Computed values

Within DFT (PBEsol), MnTl$_{2}$F$_{6}$ (#164) is found to have a m$_{h}$* (harmonic average over directions) of 2.020 m0, a G$_{H}$ of 8.14 GPa, a Hill-averaged Young's modulus of 22.24 GPa, an elastic modulus C$_{11}$ of 50.38 GPa, an elastic modulus C$_{12}$ of 28.58 GPa and an elastic modulus C$_{13}$ of 17.96 GPa.